Computed values

C7H9N3O4 [P-1] / r2SCAN+rVV10 / energy offset between the first and second valence bands: 0.04 eV
Ti2Ge [Pnma] / r²SCAN (remark: With all its spins parallel, the crystal lies 0.082 meV per spin above this order in r2SCAN, which is far less than in the model. So its spins don't follow the model, and none of these values can be relied on) / ΘCW: 46 K
CaScSn [P4/nmm, No. 129] / r²SCAN / saturation magnetisation μ_0M_s: 0.14 T / spin polarization ratio at the Fermi level: 96 %
C12H10MnN4O10 [C2/c, No. 15] / r2SCAN+rVV10 / net magnetization: 0.00 μB/atom
Sc6ZnSb2 [P-62m, No. 189] / r²SCAN / net magnetization: 0.68 μB/atom
Mg3Ni20B6 [Fm-3m, No. 225] / r²SCAN / number of electrons in occupied 3d states per Ni atom: 8.9 / band center ε_3d − EF of occupied Ni states: -1.94 eV / number of electrons in occupied 2p states per B atom: 2.9 / band center ε_2p − EF of occupied B states: -4.60 eV
Rb2PoSe4 [C2/m, No. 12] / r2SCAN + SOC / spin-splitting energy ΔE (VB): 0.00 meV / valence-band spin-splitting constant: 0.00 eV Å / conduction-band spin splitting: 0.00 meV / k-linear conduction-band spin-splitting coefficient: 0.00 eV Å
Sc3Zr2Al [Cmmm, No. 65] / r²SCAN / site-resolved magnetic moment (Zr): 0.07 μ_B
Fe4Co3 [I4/mmm] / r²SCAN / reflection dip wavelength λ_dip: 530 nm / reflectance at the dip minimum: 49 %
La2Pd4Ga3Bi [P-4m2, No. 115] / r²SCAN / mass density: 8.90 g/cc
TlLa2AgS4 [Cmcm] / r2SCAN+rVV10 shifted to the HSE06 gap / refractive index at 589 nm for light polarized along a: 2.75 / nb(589 nm): 2.70 / real part of the refractive index for E ∥ c at 589 nm: 2.70
Hf2Rh3Ir3 [Pmmm, No. 47] / r²SCAN / calculated SOC-corrected band gap: 0.00 eV
NaSiP [Cmcm] / r²SCAN / ⟨V_Bader⟩(Na): 9.4 Å3 / ⟨V_Bader⟩(Si): 15.5 Å3 / ⟨V_Bader⟩(P): 35.2 Å3
Y3MgAlS7 [P6_3, No. 173] / r²SCAN / basal-plane hole effective mass: 0.93 m_0 / mh* along c: 1.7 m_0
CsPdRhF6 [Imma, No. 74] / r²SCAN / DOS effective mass md* of the conduction band: 5.9 m_0 / conduction-band effective DOS at 300 K: 3.6e+20 cm⁻³ / energy distance to the next-lowest conduction band with the same spin orientation: 0.15 eV / hole effective mass mh*: 11 m_0 / hole DOS mass mdh: 11 m_0 / NV (300 K): 8.7e+20 cm⁻³
Co2NiGa3 [P-3m1, No. 164] / r²SCAN / E_form: -0.25 eV atom⁻¹